First-principles data

| formula | symmetry | theory | direct absorption onset at α = 1 μm⁻¹ [eV] | computed onset energy in excess of the band gap E_g [eV] | direct absorption onset at α = 10 μm⁻¹ [eV] | direct contribution to the absorption coefficient at 589 nm [per μm] | η_max of an ideal 0.5 μm thick solar cell (direct transitions only) [%] |
|---|---|---|---|---|---|---|---|
| Li3O4U | I4/mmm | r2SCAN+U shifted to the HSE06 gap | 4.66 | 0.99 | 5.78 | 0.00 | 0.0 |
| BaBi2F12 | P1 | r2SCAN+rVV10 shifted to the HSE06 gap | 4.77 | 0.15 | 5.10 | 0.00 | 0.0 |
| BaKNpO4 | I4mm | r2SCAN shifted to the HSE06 gap | 3.24 | 0.64 | 5.59 | 0.00 | 1.9 |
| BaO8P2Te | C2/m | r2SCAN shifted to the HSE06 gap | 4.28 | 0.08 | 4.29 | 0.00 | 0.0 |
| ZrAsO4 | Cm | r2SCAN shifted to the HSE06 gap | 5.57 | 0.22 | 5.66 | 0.00 | 0.0 |
| O6PtRaTe | P312 | r2SCAN shifted to the HSE06 gap | 4.01 | 0.10 | 4.24 | 0.00 | 0.0 |
| Tutton's salt Rb2Ni(SO4)2·6H2O | - | r2SCAN+U shifted to the HSE06 gap | 6.63 | 0.29 | 8.99 | 0.00 | 0.0 |
| C4H7N5O2 | P2_1/c | r2SCAN+rVV10 shifted to the HSE06 gap | 5.03 | 0.01 | 5.04 | 0.00 | 0.0 |
| CrNbO6Zr | P4_2nm | r2SCAN+U shifted to the HSE06 gap | 4.06 | 0.41 | 4.45 | 0.00 | 0.1 |
| EuN4Si2Sr | I-4 | r2SCAN shifted to the HSE06 gap | 3.18 | 0.04 | 3.33 | 0.00 | 2.9 |
| BaGaF5 | C2/c | r2SCAN shifted to the HSE06 gap | 8.71 | 0.39 | 9.30 | 0.00 | 0.0 |
| CaN2Br2 | C2/m | r2SCAN+rVV10 shifted to the HSE06 gap | 6.62 | 0.32 | 6.72 | 0.00 | 0.0 |
| Ca2O6SbSc | P2_1/m | r2SCAN shifted to the HSE06 gap | 5.10 | 0.39 | 5.68 | 0.00 | 0.0 |
| C14H20Br3IN2 | C2/c | r2SCAN+rVV10 shifted to the HSE06 gap | 3.82 | 0.29 | 4.43 | 0.00 | 0.4 |
| barium pyroborate (Ba2B2O5) | Immm | r2SCAN shifted to the HSE06 gap | 5.95 | 1.40 | 6.67 | 0.00 | 0.0 |
| tin(II) phenylphosphonate (C6H5O3PSn) | Cc | r2SCAN+rVV10 shifted to the HSE06 gap | 4.60 | 0.03 | 4.87 | 0.00 | 0.0 |
| Al2Cl6I2Mn | C2/m | r2SCAN+U+rVV10 shifted to the HSE06 gap | 5.16 | 0.42 | 5.68 | 0.00 | 0.0 |
| C14H9BrN2O2 | P21 | r2SCAN+rVV10 shifted to the HSE06 gap | 3.87 | 0.04 | 3.88 | 0.00 | 0.1 |
| Cd3(CO3)(SeO3)(OH)2 | Pnma | r2SCAN+rVV10 shifted to the HSE06 gap | 5.32 | 0.45 | 5.89 | 0.00 | 0.0 |
| tungstyl chloride (WO2Cl2) | Pmc2_1 | r2SCAN+rVV10 shifted to the HSE06 gap | 3.52 | 0.31 | 3.58 | 0.00 | 1.4 |
| ordered Ba1.5Sr0.5GeO4 | P-3m1 | r2SCAN shifted to the HSE06 gap | 5.95 | 0.13 | 6.59 | 0.00 | 0.0 |
| PbLaInCl6 | P-31c | r2SCAN shifted to the HSE06 gap + spin-orbit coupling | 3.93 | 0.03 | 4.07 | 0.00 | 0.1 |
| C12H8MnN2O4 | C2/c | r2SCAN+rVV10 shifted to the HSE06 gap | 3.43 | 0.21 | 5.51 | 0.00 | 1.6 |
| GeSi2S6 | C2/c | r2SCAN shifted to the HSE06 gap | 3.24 | 0.47 | 3.57 | 0.00 | 2.3 |
| C8H11NO3S2 | P-1 | r2SCAN+rVV10 shifted to the HSE06 gap | 3.65 | 0.04 | 3.65 | 0.00 | 0.7 |
| Na3O12P3Sc2 | Cc | r2SCAN shifted to the HSE06 gap | 6.89 | 0.06 | 7.05 | 0.00 | 0.0 |
| Na2PbBr4 | Cmmm | r2SCAN+rVV10 shifted to the HSE06 gap | 4.23 | 0.16 | 4.75 | 0.00 | 0.0 |
| Cl4CoTl2 | P2_1/m | r2SCAN+U+rVV10 shifted to the HSE06 gap | 4.11 | 0.06 | 5.19 | 0.00 | 0.0 |
| SrY2PtO6 | P21/c | r2SCAN shifted to the HSE06 gap | 4.03 | 0.21 | 4.30 | 0.00 | 0.0 |
| rubidium tetraperoxoniobate (Rb3Nb(O2)4) | I-42m | r2SCAN shifted to the HSE06 gap | 4.88 | 0.23 | 5.19 | 0.00 | 0.0 |
| C7H8N2S | P2_1/c | r2SCAN+rVV10 shifted to the HSE06 gap | 3.77 | 0.02 | 3.90 | 0.00 | 0.4 |
| SrPb2CdF8 | Pmmm | r2SCAN shifted to the HSE06 gap | 5.79 | 0.71 | 6.02 | 0.00 | 0.0 |